* amorphous InGaZnO4 (cooled at 270 K/ps), O atom (bonded to 3 In and 1 Ga at 1.86 to 2.45 Å), defect-free, quenched sample 1: r²SCAN with semicore states (remark: such values missed their lab check; a learned potential made the glass) ¹⁷O quadrupole coupling constant (C_Q) 3.20 MHz
* a-InZnO (In:Zn = 1:1), O atom (bonded to 2 In and 2 Zn; 3.78 Å from the defect) at an O vacancy (charge +2; the missing O was bonded to 1 In and 3 Zn; nearest metals Zn at 2.0 Å, Zn at 2.2 Å, Zn at 2.5 Å, In at 2.6 Å and Zn at 3.4 Å): LAK on r²SCAN geometries (remark: such values missed their lab check; a learned potential made the glass) ¹⁷O quadrupole coupling constant (C_Q) -0.79 MHz
* amorphous In-Ga-Zn oxide (In:Ga:Zn = 10:1:1), O atom (bonded to 2 In and 1 Ga; 3.08 Å from the defect) at an O vacancy holding one H (charge -1; as H on metal; the missing O was bonded to 3 In; nearest metals Ga at 1.6 Å, In at 2.1 Å, In at 2.1 Å, In at 2.2 Å and In at 3.9 Å): HSE06 on r²SCAN geometries (remark: such values missed their lab check; a learned potential made the glass; it may ionize in a larger cell; metals trap two of the electrons, and in HSE06 such forms are almost never as stable as charge +1) ¹⁷O quadrupole coupling constant (C_Q) 5.65 MHz
* a-In–Ga–Zn–O with cation ratio In:Ga:Zn = 1:3:2, O atom (neighbours Ga at 1.85 Å (which has 4 O), Ga at 1.94 Å (4 O), Ga at 1.98 Å (4 O); 2.43 Å from the defect) at an O vacancy (charge +2; the missing O was bonded to 2 In and 1 Ga; nearest metals Ga at 2.0 Å, Ga at 2.4 Å, In at 2.4 Å, In at 3.0 Å and Ga at 3.0 Å): HSE06 on r²SCAN geometries (remark: such values missed their lab check; a learned potential made the glass; includes a lasting rearrangement of the glass) ¹⁷O quadrupole coupling constant (C_Q) 5.19 MHz, η (EFG) 0.14
* a-In–Ga–Zn–O with cation ratio In:Ga:Zn = 2:1:1, O atom (bonded to 1 In, 2 Ga and 1 Zn; 2.52 Å from the defect) at an O vacancy holding one H (charge +1; as H on metal; the missing O was bonded to 2 Ga and 1 Zn; nearest metals Ga at 1.8 Å, Zn at 1.9 Å, Ga at 2.6 Å, Ga at 2.7 Å and Ga at 3.7 Å): r2SCAN meta-GGA (remark: such values missed their lab check; a learned potential made the glass) ¹⁷O quadrupole coupling constant (C_Q) 4.03 MHz, η (EFG) 0.34
* a-GaZnO (Ga:Zn = 5:1), O atom (bonded to 3 Ga; 3.52 Å from the defect) at interstitial H (charge -1; as a hydroxyl; nearest metals Ga at 2.3 Å, Zn at 2.8 Å, Ga at 3.0 Å, Ga at 3.1 Å and Ga at 3.1 Å): r2SCAN meta-GGA (remark: such values missed their lab check; a learned potential made the glass; metals trap two of the electrons, and in HSE06 such forms are almost never as stable as charge +1) ¹⁷O quadrupole coupling constant (C_Q) 6.11 MHz, η (EFG) 0.13
* amorphous In-Ga-Zn oxide (In:Ga:Zn = 2:1:2), O atom (bonded to 2 Ga and 1 Zn at 1.81 to 1.95 Å), defect-free, quenched sample 1: r2SCAN meta-GGA (remark: such values missed their lab check; a learned potential made the glass) ¹⁷O quadrupole coupling constant (C_Q) 5.17 MHz, η (EFG) 0.29
* amorphous In-Ga oxide (In:Ga = 3:1), O atom (bonded to 3 In; 3.58 Å from the defect) at an O vacancy holding one H (charge -1; as H on metal; the missing O was bonded to 3 In and 1 Ga; nearest metals Ga at 1.6 Å, In at 2.3 Å, In at 2.6 Å, In at 3.0 Å and In at 3.6 Å): r2SCAN meta-GGA (remark: such values missed their lab check; a learned potential made the glass; it may ionize in a larger cell; metals trap two of the electrons, and in HSE06 such forms are almost never as stable as charge +1; the sign means little, as η is near 1) ¹⁷O quadrupole coupling constant (C_Q) 4.27 MHz, η (EFG) 0.92
* a-InZnO (In:Zn = 1:3), O atom (bonded to 1 In and 3 Zn; to 4 Zn without the defect; 3.84 Å from the defect) at interstitial H (charge -1; as a hydroxyl; nearest metals Zn at 2.0 Å, Zn at 2.2 Å, Zn at 2.6 Å, In at 2.6 Å and Zn at 2.7 Å): HSE06 on r²SCAN geometries (remark: such values missed their lab check; a learned potential made the glass; it may ionize in a larger cell; metals trap two of the electrons, and in HSE06 such forms are almost never as stable as charge +1) ¹⁷O quadrupole coupling constant (C_Q) 3.50 MHz
* a-In–Ga–Zn–O with cation ratio In:Ga:Zn = 1:1:2, O atom (bonded to 1 In, 1 Ga and 1 Zn at 1.88 to 2.15 Å), no defects, quench #3: r²SCAN with semicore states (remark: such values missed their lab check; a learned potential made the glass) ¹⁷O quadrupole coupling constant (C_Q) 3.91 MHz
* a-InGaO (In:Ga = 1:1), O atom (bonded to 1 In and 2 Ga; 2.54 Å from the defect) at an O vacancy holding one H (charge -1; as H on metal; the missing O was bonded to 1 In and 2 Ga; nearest metals In at 1.5 Å, Ga at 1.7 Å, Ga at 2.7 Å, Ga at 3.5 Å and In at 3.7 Å): r2SCAN meta-GGA (remark: such values missed their lab check; a learned potential made the glass; metals trap two of the electrons, and in HSE06 such forms are almost never as stable as charge +1) ¹⁷O quadrupole coupling constant (C_Q) 5.45 MHz, η (EFG) 0.48
* amorphous Ga-Zn oxide (Ga:Zn = 2:1), O atom (bonded to 2 Ga and 1 Zn; 3.79 Å from the defect) at interstitial H (charge +1; as a hydroxyl; nearest metals Ga at 2.4 Å, Ga at 2.5 Å, Zn at 2.8 Å, Zn at 2.9 Å and Zn at 3.3 Å): HSE06 on r²SCAN geometries (remark: such values missed their lab check; a learned potential made the glass; includes a lasting rearrangement of the glass; the sign means little, as η is near 1) ¹⁷O quadrupole coupling constant (C_Q) 5.09 MHz
* a-In–Ga–Zn–O with cation ratio In:Ga:Zn = 2:3:1, O atom (bonded to 1 In and 2 Ga at 1.84 to 2.21 Å), no defects, quench #2: r²SCAN with semicore states (remark: such values missed their lab check; a learned potential made the glass) ¹⁷O quadrupole coupling constant (C_Q) 4.71 MHz
* amorphous In-Ga-Zn oxide (In:Ga:Zn = 4:1:1), O atom (bonded to 3 In and 1 Ga at 1.94 to 2.25 Å), defect-free, quenched sample 1: HSE06 on r²SCAN geometries (remark: such values missed their lab check; a learned potential made the glass) ¹⁷O quadrupole coupling constant (C_Q) 1.73 MHz
* a-In–Ga–Zn–O with cation ratio In:Ga:Zn = 4:2:3, O atom (bonded to 1 In and 3 Zn at 1.92 to 2.31 Å), no defects, quench #1: r²SCAN with semicore states (remark: such values missed their lab check; a learned potential made the glass) ¹⁷O quadrupole coupling constant (C_Q) -1.72 MHz
* a-In2O3, O atom (bonded to 3 In; to 4 In without the defect; 2.76 Å from the defect) at an O vacancy holding one H (charge +1; as H on metal; the missing O was bonded to 4 In; nearest metals In at 1.9 Å, In at 2.2 Å, In at 2.3 Å, In at 2.5 Å and In at 3.7 Å): LAK on r²SCAN geometries (remark: such values missed their lab check; a learned potential made the glass; the sign means little, as η is near 1) ¹⁷O quadrupole coupling constant (C_Q) 3.49 MHz